crystal, space group, case, theory, remark, result, experiment
Zr2SeTe3, #6, -, rVV10, -, volume 30.2 Å³/atom, -
LaZn2In, -, "film with its surfaces parallel to the (001) planes, ~8 Å thick, indexed on the ordered crystal's axes, outermost In replaced by Cd", vdW-DF2, -, density of states within about 0.2 eV of the Fermi level 0.864 states/eV per atom, -
wurtzite MgS(11-20) surface, -, thickness t = 6.0 Å, PBEsol, -, electron affinity 2.98 eV, -
La5NS4, R-3m, "(010) surface, 7.9 Å film", SevenNet-0 (machine-learned potential), -, surface energy 0.76 J/m2, -
Zr6MnSn2, #189, "neutral vacant zirconium site (VZr) (13-fold site), cell size N_atoms = 27", r2SCAN, -, density of states within about 0.4 eV of the Fermi level 0.970 states/eV per atom, -
IrIn2(110) surface, #225, thickness t = 8.9 Å, PBEsol, -, surface energy 1.11 J/m2, -
Fr4TiSe4, #121, "neutral vacant titanium site (VTi), cell size N_atoms = 36", r2SCAN, doubtful, largest spin moment on one atom 0.845 μB, -
ullmannite-type IrBiTe(001) surface, -, thickness t = 9.8 Å, HSE06, -, ionization energy 4.84 eV, -
La2Pt3HgSn4, P-4m2, -, optPBE-vdW, -, volume 24.3 Å³/atom, -
Pd4CuAl3, #123, -, r2SCAN, -, computed band gap 0.00 eV, -
Sc5ZrIn4, P4/mmm, "(110) surface, 7.0 Å film", HSE12s, doubtful: it includes the strain energy of another functional's geometry, surface energy 1.13 J/m2, -
Mn2FeB2(101) surface, #127, thickness t = 9.0 Å, PBEsol, -, net moment 0.97 μB/atom, -
Mn3B4, #71, -, HSE03, -, density of states within about 0.2 eV of the Fermi level 0.212 states/eV per atom; spin polarisation near the Fermi level 1.02 %; largest spin moment on one atom 2.824 μB, "ordered moment 0.44 μB (powder, for Mn, Mn at 4(g) site, neutron diffraction)"
Ca4IrZn(001) surface, #15, thickness t = 5.5 Å, GAM, doubtful: it includes the strain energy of another functional's geometry, surface energy 0.63 J/m2, -
UPTe(100) surface, #139, thickness t = 4.0 Å, PBEsol, -, surface energy 1.08 J/m2, -
V5W2Cr, I4/mmm, "(100) surface, 8.5 Å film", PBEsol, -, work function 4.85 eV, -
PuOsB4, #65, -, PBEsol+SOC, not the ground state, "density of states within about 0.4 eV of the Fermi level 0.814 states/eV per atom; largest spin moment on one atom 3.892 μB; largest orbital moment on one atom, in size 1.924 μB", -
Ti2SiAs3, P-4m2, "Ta substituting for Ti, 1 in 8", optB86b-vdW, doubtful: it includes the strain energy of another functional's geometry, substitution energy 0.67 eV, -
Ta3Ag2, #139, -, HISS, -, density of states within about 0.2 eV of the Fermi level 0.441 states/eV per atom, -
CaLa2Ag6(10-10) surface, #191, thickness t = 14.3 Å, vdW-DF-cx, doubtful: it includes the strain energy of another functional's geometry, surface energy 1.27 J/m2, -
Pt2In3, #164, -, r2SCAN, -, density of states within about 0.2 eV of the Fermi level 0.207 states/eV per atom, -
tetragonal spinel ZnV2O4, -, "arsenic-for-zinc substitution (As_Zn), sublattice concentration 1/4", HSE06, not the ground state, density of states within about 0.4 eV of the Fermi level 0.000 states/eV per atom; net spin moment of the cell 17 μB; largest spin moment on one atom 1.939 μB, -
Pd2Ni(100) surface, #139, thickness t = 6.8 Å, r2SCAN, -, work function 4.36 eV, -
cubic Zr3N4, -, "platinum-for-zirconium substitution (PtZr), sublattice concentration 1/12", r2SCAN, -, lattice constant a 6.826 Å; change in volume per atom 2.104 %, -